{"formula": "CaPb2TeO6", "sg": "C2/m, no. 12", "xc": "HSE", "average distance from the Te site to its 6 nearest neighbors [angstrom]": 1.925}
{"formula": "SrCa4CdTe6", "sg": "C2/m, no. 12", "xc": "HSE", "average distance from the Te site to its 6 nearest neighbors [angstrom]": 3.197}
{"formula": "CaGeTe2", "sg": "Pm, no. 6", "xc": "GGA-PBEsol", "average distance from the Te site to its 6 nearest neighbors [angstrom]": 3.093}
{"formula": "Pb2Sn3HgTe6", "sg": "Cm, no. 8", "xc": "r²SCAN", "average distance from the Te site to its 6 nearest neighbors [angstrom]": 3.191}
{"formula": "BaSrSn2Te4", "sg": "P2/m, no. 10", "xc": "r²SCAN", "average distance from the Te site to its 6 nearest neighbors [angstrom]": 3.332}
{"formula": "YSc2In3Te6", "sg": "C2/m", "xc": "r²SCAN", "average distance from the Te site to its 6 nearest neighbors [angstrom]": 3.194}